{"formula": "ZrO2:Ti (Pca2₁, Ti on 25% of cation sites)", "case": "unstressed, one Zr24Ti8O64 SQS, uniform polarization inversion, SA-type oxygen displacement across the cation planes, Pbcm structure on the path", "xc": "r²SCAN+rVV10", "transition-state cell volume normalised by the number of cation sites [Å³]": 31.88, "computed band gap Eg (at the transition state) [eV]": 3.2}
{"formula": "P42/nmc tetragonal HfO2 containing 6.25% aluminum and 6.25% niobium on the metal sites", "case": "+2% biaxial strain relative to the polar phase's (001) plane, lowest-energy orientation for this phase, one Hf28Al2Nb2O64 SQS cell", "xc": "r²SCAN+rVV10", "remark": "the tetragonal cell is distorted, and is tetragonal only on average", "volume per cation [Å³]": 33.94, "σ∥ (mean in-plane stress, tensile positive) [GPa]": 3.9}
{"formula": "wurtzite-type Al0.75Sc0.25N with yttrium substituted on 16.7% of the cation sites", "case": "(0001)-oriented film at +3% epitaxial strain, biaxial, one Al28Sc12Y8N48 special quasirandom structure, uniform switching through the hexagonal layered (h-BN-type) phase", "xc": "r²SCAN+rVV10", "transition-state cell volume normalised by the number of cation sites [Å³]": 23.28, "c/a at the transition state": 1.307, "computed band gap Eg (at the transition state) [eV]": 1.7}
{"formula": "yttrium-doped Hf0.5Zr0.5O2 in the polar Pca2_1 phase, Y on 6.25% of cation sites with compensating V_O on 1.56% of O sites", "case": "+3% biaxial strain relative to the polar phase's (111) plane, lowest-energy orientation for this phase, one Hf15Zr15Y2O63 SQS cell", "xc": "r²SCAN+rVV10", "volume per cation [Å³]": 34.95, "σ∥ (mean in-plane stress, tensile positive) [GPa]": 8.1}
{"formula": "wurtzite ZnO with Be on 41.7% of the cation sites", "case": "stress-free, one quasi-random Zn28Be20O48 cell", "xc": "r²SCAN+rVV10", "volume per cation [Å³]": 18.90, "c/a ratio": 1.620, "mean dimensionless internal parameter, u": 0.3777}
{"formula": "polar orthorhombic (Pca21) ZrO2 with Ce on 6.25% of the cation sites", "case": "clamped to the polar phase's (001) plane at -2% biaxial strain, in its own lowest orientation, one quasi-random Zr30Ce2O64 cell", "xc": "r²SCAN+rVV10", "volume per cation [Å³]": 34.30, "σ∥ (mean in-plane stress, tensile positive) [GPa]": -1.0}
{"formula": "wurtzite ZnO with uncompensated vacancies on 2.08% of the O sites", "case": "stress-free, Zn48O47 cell, lowest unconstrained path found for polarization reversal in 48 formula units", "xc": "r²SCAN+rVV10", "transition-state cell volume normalised by the number of cation sites [Å³]": 23.66, "c/a at the transition state": 1.606, "computed band gap Eg (at the transition state) [eV]": 1.7}
{"formula": "strontium-doped ZrO2 in the polar Pca2_1 phase, Sr on 6.25% of cation sites with compensating V_O on 3.12% of O sites", "case": "(001) layer biaxially strained by +2%, one Zr30Sr2O62 quasirandom cell, no configurational averaging", "xc": "r²SCAN+rVV10", "volume per cation [Å³]": 35.39, "mean polar off-site displacement of the anion sublattice from fluorite [Å]": 0.250, "σ∥ (mean in-plane stress, tensile positive) [GPa]": 7.1}
{"formula": "layered hexagonal polymorph of AlN (kept unbuckled) containing 8.33% calcium in its cation sublattice and 8.33% oxygen in its anion sublattice", "case": "zero stress, one Al44Ca4N44O4 special quasirandom structure (SQS)", "xc": "r²SCAN+rVV10", "volume per cation [Å³]": 20.35, "c/a ratio": 1.273}
{"formula": "zinc blende ZnO with Mg on 4.17% of the cation sites", "case": "stress-free, one quasi-random Zn46Mg2O48 cell", "xc": "r²SCAN+rVV10", "volume per cation [Å³]": 23.39}
{"formula": "wurtzite AlN alloyed with Zn and Zr at 16.7% and 16.7% of the cation sites, respectively", "case": "(0001) layer biaxially strained by +3%, one Al32Zn8Zr8N48 quasirandom cell, no configurational averaging", "xc": "r²SCAN+rVV10", "volume per cation [Å³]": 23.39, "c/a ratio": 1.480, "mean dimensionless internal parameter, u": 0.4013, "σ∥ (mean in-plane stress, tensile positive) [GPa]": 9.2}
{"formula": "wurtzite AlN alloyed with Mg and Ti at 12.5% and 12.5% of the cation sites, respectively", "case": "zero stress, one Al36Mg6Ti6N48 special quasirandom structure (SQS)", "xc": "r²SCAN+rVV10", "volume per cation [Å³]": 21.68, "c/a ratio": 1.572, "mean dimensionless internal parameter, u": 0.3865}
{"formula": "dysprosium-doped Hf0.5Zr0.5O2 in the polar Pca2_1 phase, Dy on 6.25% of cation sites with compensating V_O on 1.56% of O sites", "case": "zero stress, single Hf15Zr15Dy2O63 SQS cell, homogeneous polarization switching with polar and spacer layers interchanged", "xc": "r²SCAN+rVV10", "remark": "4f levels left out", "transition-state cell volume normalised by the number of cation sites [Å³]": 33.87, "computed band gap Eg (at the transition state) [eV]": 4.1}
{"formula": "Hf0.5Zr0.5O2:Ge (Pca2₁, Ge on 6.25% of cation sites)", "case": "(111) layer biaxially strained by +1%, one Hf15Zr15Ge2O64 quasirandom cell, no configurational averaging", "xc": "r²SCAN+rVV10", "volume per cation [Å³]": 33.76, "mean polar off-site displacement of the anion sublattice from fluorite [Å]": 0.228, "σ∥ (mean in-plane stress, tensile positive) [GPa]": 2.5}
{"formula": "wurtzite GaN alloyed with Zn and Si at 16.7% and 16.7% of the cation sites, respectively", "case": "(0001) layer biaxially strained by +2%, one Ga32Zn8Si8N48 quasirandom cell, no configurational averaging", "xc": "r²SCAN+rVV10", "volume per cation [Å³]": 22.66, "c/a ratio": 1.581, "mean dimensionless internal parameter, u": 0.3810, "σ∥ (mean in-plane stress, tensile positive) [GPa]": 8.1}
{"formula": "HfO2:Ce (Pca2₁, Ce on 6.25% of cation sites)", "case": "(001) epitaxial film, biaxial strain of -3%, alloy modelled by one Hf30Ce2O64 SQS, spatially uniform switching where the spacer layers turn polar and the polar layers turn into spacers", "xc": "r²SCAN+rVV10", "transition-state cell volume normalised by the number of cation sites [Å³]": 32.23, "computed band gap Eg (at the transition state) [eV]": 2.7}
{"formula": "Mg/Nb co-doped zinc-blende GaN (16.7% Mg and 8.33% Nb, as fractions of cation sites)", "case": "zero stress, one Ga36Mg8Nb4N48 special quasirandom structure (SQS)", "xc": "r²SCAN+rVV10", "volume per cation [Å³]": 23.63}
{"formula": "wurtzite AlN alloyed with Ca and V at 4.17% and 2.08% of the cation sites, respectively", "case": "zero stress, one Al45Ca2VN48 special quasirandom structure (SQS)", "xc": "r²SCAN+rVV10", "volume per cation [Å³]": 21.27, "c/a ratio": 1.595, "mean dimensionless internal parameter, u": 0.3826}
{"formula": "layered hexagonal (held flat) Al0.67Sc0.33N with Ga on 16.7% of the cation sites", "case": "clamped to the wurtzite phase's (0001) plane at -3% biaxial strain, one quasi-random Al24Sc16Ga8N48 cell", "xc": "r²SCAN+rVV10", "volume per cation [Å³]": 21.03, "c/a ratio": 1.522, "σ∥ (mean in-plane stress, tensile positive) [GPa]": -42.3}
{"formula": "polar orthorhombic (Pca21) HfO2", "case": "(001) film at +2% biaxial strain", "xc": "r²SCAN+rVV10", "volume per cation [Å³]": 34.05, "mean polar off-site displacement of the anion sublattice from fluorite [Å]": 0.265, "σ∥ (mean in-plane stress, tensile positive) [GPa]": 8.9}
{"formula": "oxygen-deficient, yttrium-doped ZrO2 in the polar Pca21 structure (compensating vacancies on 1.56% of O sites, dopants on 6.25% of cation sites and filling adjacent cation layers one by one along the c axis)", "case": "Zr30Y2O63 supercell, cell shape and volume relaxed to zero stress", "xc": "r²SCAN+rVV10", "volume per cation [Å³]": 34.23, "mean polar off-site displacement of the anion sublattice from fluorite [Å]": 0.242}
{"formula": "wurtzite AlN in which Zn replaces 12.5% of the cations and 4.17% of the N sites are left vacant for charge compensation", "case": "zero stress, one Al42Zn6N46 special quasirandom structure (SQS)", "xc": "r²SCAN+rVV10", "volume per cation [Å³]": 21.29, "c/a ratio": 1.602, "mean dimensionless internal parameter, u": 0.3839}
{"formula": "antipolar orthorhombic Pbca Hf0.5Zr0.5O2 with a calcium cation fraction of 3.12% and a compensating oxygen-vacancy concentration of 1.56% of O sites", "case": "-2% biaxial strain relative to the polar phase's (001) plane, lowest-energy orientation for this phase, one Zr16Hf15CaO63 SQS cell", "xc": "r²SCAN+rVV10", "volume per cation [Å³]": 33.45, "σ∥ (mean in-plane stress, tensile positive) [GPa]": -0.2}
{"formula": "wurtzite-type Al0.67Sc0.33N with gallium substituted on 8.33% of the cation sites", "case": "(0001) layer biaxially strained by 0%, one Al28Sc16Ga4N48 quasirandom cell, no configurational averaging", "xc": "r²SCAN+rVV10", "volume per cation [Å³]": 23.19, "c/a ratio": 1.537, "mean dimensionless internal parameter, u": 0.3938, "σ∥ (mean in-plane stress, tensile positive) [GPa]": 0.0}